{"formula": "wurtzite GaN", "sg": "P63mc", "case": "As on N's site next to Sc on Ga's site, charge +2, spin 1, about Cs symmetry, nucleus: Ga with 4 N at 1.92 to 1.97 Å, 5.01 Å from the atom with the most spin, mean of 2 alike", "xc": "r²SCAN on HSE06 geometries", "C_Q(⁶⁹Ga) [MHz]": 11.4, "spin density integrated over the atom's Voronoi cell [electrons]": 0.005}